Simulation summary

DFT-r2SCAN gives the C_Si–V_Si center in Si (net spin 1 μB at charge +1 and 0 μB at charge 0) (remark: the spin is unsure; may be a broken-symmetry spin state; the carrier changes its orbital on the way; such barriers missed their lab check, and real ones can be far lower) a non-radiative electron-capture barrier by Marcus theory, starting from charge state +1 of 0.59 eV, an Eb,p (classical, CC diagram, q = 0 before capture) of 0.01 eV and a non-radiative hole-capture barrier by Marcus theory, starting from charge state 0 of 0.01 eV.
DFT-HSE06 predicts that the H_i defect in α-quartz SiO2 (P3221) (net spin 0 μB at charge +1 and 1 μB at charge 0) (remark: one charge is never the lowest (negative U); the carrier changes its orbital on the way; one vibration describes it poorly; from an extrapolated curve; such barriers missed their lab check, and real ones can be far lower) has a non-radiative electron-capture barrier by Marcus theory, starting from charge state +1 of 0.33 eV and a non-radiative hole-capture barrier by Marcus theory, starting from charge state 0 of 0.04 eV.
HISS predicts that the Os_Hf defect in monoclinic HfO2 (P21/c) (net spin 0 μB at charge -2 and 1 μB at charge -3) (remark: a lower electronic state was found; one charge is never the lowest (negative U); one vibration describes it poorly; the carrier changes its orbital on the way; from an extrapolated curve; such barriers missed their lab check, and real ones can be far lower) has a non-radiative electron-capture barrier by Marcus theory, starting from charge state -2 of 0.44 eV.
DFT-HSE06 predicts that the Rh_i defect in GaN (net spin 1 μB at charge +2 and 2 μB at charge +1) (remark: such barriers missed their lab check, and real ones can be far lower) has a non-radiative electron-capture barrier by Marcus theory, starting from charge state +2 of 0.23 eV and a non-radiative hole-capture barrier by Marcus theory, starting from charge state +1 of 0.12 eV.
DD-r2SCAN gives B on Si's site in 4H-SiC (P63mc) (on the hexagonal site of Si, net spin 1 μB at charge 0 and 0 μB at charge -1) (remark: from an extrapolated curve; such barriers missed their lab check, and real ones can be far lower) a non-radiative electron-capture barrier by Marcus theory, starting from charge state 0 of 1.05 eV, an Eb,p (classical, CC diagram, q = -1 before capture) of 0.02 eV and a non-radiative hole-capture barrier by Marcus theory, starting from charge state -1 of 0.05 eV.
DFT-r2SCAN gives the H_i–O_i center in beta-Si3N4 (net spin 1 μB at charge 0 and 0 μB at charge -1, in a metastable form at charge -1) (remark: one charge is never the lowest (negative U); from an extrapolated curve; such barriers missed their lab check, and real ones can be far lower) a non-radiative electron-capture barrier by Marcus theory, starting from charge state 0 of 1.87 eV, an Eb,p (classical, CC diagram, q = -1 before capture) of 0.02 eV and a non-radiative hole-capture barrier by Marcus theory, starting from charge state -1 of 0.03 eV.